Q: What does DFT (r2SCAN) give for Au₃AgIn₃Bi₂ (#20) (on the lattice of Au3AgIn3Sb2)?
A: The density of states within about 0.4 eV of the Fermi energy is 0.331 states/eV per atom.

Task: estimate the DFT (r2SCAN) result for ScCu₂O₄ (#88).
Answer: density of states within about 0.4 eV of the Fermi energy 0.254 states/eV per atom, near-E_F spin polarization 89.44 % and maximum spin magnetic moment on a single atom 0.338 Bohr magnetons

Task: estimate the r²SCAN+SOC result for CaRuCuSi₂ (#5).
Answer: density of states within about 0.4 eV of the Fermi energy 0.438 states/eV per atom

Task: estimate the optB86b-vdW result for WMo₂TiSe₈ (#156).
Answer: density of states within about 0.4 eV of the Fermi energy 0.180 states/eV per atom

Task: estimate the rev-vdW-DF2 result for Ti3VC2P2 (P-6m2) (P-6m2 order with 15% unlike pairs).
Answer: density of states within about 0.4 eV of the Fermi energy 0.446 states/eV per atom

Task: estimate the DFT-LDA result for Pb5Si8C (R3m) (on the lattice of Sn5Si8C).
Answer: density of states within about 0.4 eV of the Fermi energy 0.227 states/eV per atom

Q: What does optPBE-vdW give for YSc₂Hf₃C₅N (#1)?
A: The density of states within about 0.4 eV of the Fermi energy is 0.394 states/eV per atom.

Q: What does DFT (PBEsol) give for Cu₂GeSe₃ (#8) (on the lattice of Cu2GeS3)?
A: The density of states within about 0.4 eV of the Fermi energy is 0.353 states/eV per atom.

Q: What does HSE12 give for HfTiAsSb (#156) (P3m1 order with 25% unlike pairs)?
A: The density of states within about 0.4 eV of the Fermi energy is 0.394 states/eV per atom.

Q: What does optPBE-vdW give for Ti₉Hg₃CN₂ (#164)?
A: The density of states within about 0.4 eV of the Fermi energy is 0.848 states/eV per atom.

Task: estimate the optB88-vdW+SOC result for UPd2Si2 (I4/mmm).
Answer: density of states within about 0.4 eV of the Fermi energy 1.381 states/eV per atom, maximum spin magnetic moment on a single atom 1.661 Bohr magnetons and maximum magnitude of the site-projected orbital moment 2.375 Bohr magnetons
When UPd2Si2 (I4/mmm) is measured, the ordered moment is 1.9 μB (ThCr2Si2 type, for U, 8 K, elastic neutron scattering).

Q: What does OFR2 give for InAl₂NAs₂ (#156) (on the lattice of InGa2NAs2)?
A: The density of states within about 0.4 eV of the Fermi energy is 0.104 states/eV per atom.

Q: What does DFT-LDA give for Pb₂AlGaSn₂H₂ (#156)?
A: The density of states within about 0.4 eV of the Fermi energy is 0.263 states/eV per atom.

Q: What does DFT (PBEsol) give for BaPd4O8 (R-3m)?
A: The density of states within about 0.4 eV of the Fermi energy is 0.825 states/eV per atom.

Task: estimate the r²SCAN+D3(BJ) result for NbIrGe (#111).
Answer: density of states within about 0.4 eV of the Fermi energy 0.226 states/eV per atom

Q: What does MS-B86bl give for NbPdSi (#62)?
A: The density of states within about 0.4 eV of the Fermi energy is 0.545 states/eV per atom.

Q: What does DFT (PBEsol) give for Lu₂AsTe (#194)?
A: The density of states within about 0.4 eV of the Fermi energy is 0.376 states/eV per atom.

Task: estimate the r²SCAN+D3(BJ) result for Ti8SnGeN4O2 (Imm2) (-3.6% biaxial strain in the (001) plane).
Answer: density of states within about 0.4 eV of the Fermi energy 0.473 states/eV per atom

Task: estimate the vdW-DF2 result for Au₇Cu₂In₂ (#71) (-1.5% biaxial strain in the (001) plane).
Answer: density of states within about 0.4 eV of the Fermi energy 0.302 states/eV per atom

Task: estimate the hybrid DFT (HSE06) result for CoPtIr₂Ge₂Si₆ (#6) (-1% biaxial strain in the (001) plane).
Answer: density of states within about 0.4 eV of the Fermi energy 0.224 states/eV per atom, strain energy E_s 1.481 meV/atom and mean in-plane stress (negative in compression) -1.299 GPa

Q: What does DFT (r2SCAN) give for La₂Co₂NiPt (#44)?
A: The density of states within about 0.4 eV of the Fermi energy is 0.739 states/eV per atom, the near-E_F spin polarization is -26.49 %, the maximum spin magnetic moment on a single atom is 1.643 Bohr magnetons and the energy relative to the Pmma ordering with 0% unlike pairs is -51.96 meV/atom.

Task: estimate the DFT (PBEsol) result for V9Cr4 (R-3m).
Answer: density of states within about 0.4 eV of the Fermi energy 1.080 states/eV per atom

Q: What does DFT (r2SCAN) give for CuCr₅Se₈ (#216) (-2.4% biaxial strain in the (001) plane)?
A: The density of states within about 0.4 eV of the Fermi energy is 0.257 states/eV per atom, the near-E_F spin polarization is 88.74 %, the maximum spin magnetic moment on a single atom is 3.540 Bohr magnetons, the strain energy E_s is 5.655 meV/atom and the mean in-plane stress (negative in compression) is -2.103 GPa.

Task: estimate the DFT (PBEsol) result for Y3Pd2Al7 (R-3m) (+2% uniaxial strain along [0001]).
Answer: density of states within about 0.4 eV of the Fermi energy 0.484 states/eV per atom, strain energy E_s 3.540 meV/atom and axial stress under uniaxial loading (tensile positive) 3.212 GPa